First-principles data

Formula, Space group, Case, Theory, Result
hcp elemental cadmium, #194, -, PBE, DOS within ~0.2 eV of E_F 0.339 states/eV per atom; ab-plane unscreened plasma frequency 8.081 eV; free-carrier plasma energy in the c direction 8.623 eV; ρ_0λ along c 10.08 10⁻¹⁶ Ω m²
TaNb2N3, Amm2, "+4.5% uniaxial strain along [010], other dimensions held", PBEsol, "DOS within ~0.2 eV of E_F 0.079 states/eV per atom; total energy per atom referenced to zero strain 37.51 meV/atom; σ (uniaxial, tension positive) 24.33 GPa"
hexagonal CrS4V, #187, (0001)-plane biaxial strain: -0.75%, LDA, DOS within ~0.2 eV of E_F 0.482 states/eV per atom; largest local magnetic moment (spin contribution) 0.001 Bohr magnetons
tetragonal AlFeLa2O6, #123, -, PBE, DOS within ~0.2 eV of E_F 0.277 states/eV per atom; spin polarization near the Fermi level -57.63 %